BaSrLaBiO₆ in P-1, no. 2; r²SCAN; high-frequency dielectric constant 4.35; ionic dielectric constant 17.5; index of refraction 2.09; Δn 0.021; reflectivity below the band gap 0.124; electronic polarisability 20.8 Å³ per formula unit